DFT results

hybrid DFT (HSE06) predicts that ScMoC2 (P63/mmc, no. 194) has a heat of formation of -0.4 eV atom⁻¹. MACE-MPA-0 (machine-learned potential) gives PbCaS2 (R-3m, no. 166) (remark: without LO-TO splitting) a highest Γ-point phonon frequency of 240 cm-1. DFT (r2SCAN) predicts that Rh4Sn3Pb5 (P-43m, no. 215) (uniaxial strain ε = -1.2% along [110]) (remark: without LO-TO splitting) has a highest Γ-point phonon frequency of 154 cm-1. DFT-PBEsol predicts that AlN (Fm-3m, no. 225) (-3% equibiaxial strain in (110)) has a strain energy of 34.16 meV atom⁻¹ and a mean in-plane stress (negative in compression) of -23.00 GPa.